Computed values

1. 2H-WSe2 [P6_3/mmc], vacancy on the selenium sublattice, 2H polytype, at the measured lattice, charge 0, atom: W with 5 Se at 2.49 to 2.53 Å, 2.5 Å from the defect: r2SCAN ΔSCF (remark: such values missed their lab check, which had only other elements) W 4f core-level shift (CLS) referenced to the ideal bulk crystal 0.00 eV, initial-state term of ΔEB(W 4f) (defective minus perfect crystal) 0.04 eV, final-state relaxation contribution to the W 4f BE shift from the perfect-lattice value -0.04 eV
2. amorphous HfO2 on monolayer WSe2, W atom (bonded to 5 Se at 2.49 to 2.53 Å and 2 W at 3.09 to 3.11 Å; 2.5 Å from the defect's centre; 3.1 Å into the monolayer WSe2 from the interface) at a Se vacancy (charge 0; 1.6 Å into the monolayer WSe2 from the interface) in a stack: r2SCAN ΔSCF on HSE06+D3(BJ) geometries (remark: atoms' shifts narrowly missed their lab check; one small model of the interface) core-level W 4f binding-energy shift (relative to the mean line inside the monolayer WSe2 without the defect) 0.08 eV
3. o-phase Hf0.5Zr0.5O2 with W(001) top and bottom electrodes and 6.0 added O per nm², W atom (bonded to 1 H at 1.97 Å, 2 O at 2.00 to 2.60 Å and 6 W at 2.68 to 3.29 Å; bonded to the added H; in the electrode's outer plane that the polarization points towards) at H on O's site (1.1 Å outside the electrode's outer plane that the polarization points towards) in a stack: PBEsol ΔSCF on r2SCAN geometries (remark: atoms' shifts narrowly missed their lab check; one small model of the interface; the stack has a lower, rebuilt form; includes a wider rearrangement of the stack) W 4f BE shift vs. the same atom without the defect 0.03 eV, initial-state W 4f binding energy shift relative to the same atom in the defect-free structure 0.01 eV, core-hole screening contribution to the W 4f shift with respect to the same atom in the absence of the defect 0.02 eV
4. 2H-WS2, sulfur–tungsten divacancy, 2H polytype, at the measured lattice, charge 0, atom: W with 5 S at 2.28 to 2.42 Å, 2.3 Å from the defect: r2SCAN ΔSCF (remark: such values missed their lab check, which had only other elements; less sure, as charge may have moved towards the hole) W 4f core-level shift (CLS) referenced to the ideal bulk crystal 0.09 eV, final-state relaxation contribution to the W 4f BE shift from the perfect-lattice value -0.15 eV
5. cubic In2O3, pair made of a tungsten-for-indium substitution and interstitial oxygen, charge +1, on the In site with 6 O at 2.13 to 2.23 Å, atom: W with 7 O at 1.84 to 2.30 Å, part of the defect: r2SCAN ΔSCF (remark: such values missed their lab check, which had only other elements) W 4f core-level shift with respect to W_In in the +3 charge state -0.89 eV, initial-state term of ΔEB(W 4f) (reference: W on the In site, defect charge +3) -0.86 eV, W 4f XPS shift due to final-state effects (referenced to tungsten substituting for indium in the +3 charge state) -0.03 eV
6. InGaZnO4 [P2/m], W on In's site next to a vacancy of In, Ga and Zn ordered in rows, charge 0, on the In site with 6 O at 2.15 to 2.21 Å and the In site with 6 O at 2.17 to 2.23 Å, atom: W with 6 O at 1.83 to 2.17 Å, part of the defect: PBEsol ΔSCF on r2SCAN geometries (remark: such values missed their lab check, which had only other elements; less sure, as charge may have moved towards the hole) W 4f core-level shift with respect to W_Ga in the +3 charge state -1.15 eV